{"compound": "Fm-3m Au(100) on I4/mcm KN3(001)", "method": "r²SCAN+rVV10 with HSE06 band edges", "remark": "this method failed a lab check: a barrier's change between two metals on one substrate", "φ_Bn [eV]": 3.09, "φ_Bp [eV]": 2.43}
{"compound": "cubic Al(100)/tetragonal Ba2CaWO6(110)", "method": "r²SCAN+rVV10 with HSE06 band edges", "remark": "this method failed a lab check: a barrier's change between two metals on one substrate", "φ_Bn [eV]": 0.602, "φ_Bp [eV]": 3.64}
{"compound": "Be0.7Si0.3O1.3/GaN gate stack", "method": "r²SCAN with hybrid band edges", "remark": "a learned potential made the glass; this method failed a lab check: barrier for electrons", "conduction-band offset (Be0.7Si0.3O1.3 minus GaN) [eV]": 3.74}
{"compound": "In(101) on NaF(001) (rock salt structure)", "method": "r²SCAN+rVV10 with HSE06 band edges", "φ_Bn [eV]": 3.23}